First-principles data

r2SCAN run on monoclinic ordered Si0.5Sn0.5 [Cm], (0 1 0) facet, 4.2 Å layer with hydrogen surface passivation finished: ionization potential = 5.09 eV
PET-OMat-S+D3(BJ) (machine-learned potential) run on trigonal ZrPI [P3m1] finished: elastic constant C44 = 11.51 GPa, Poisson's ratio (Hill average) = 0.223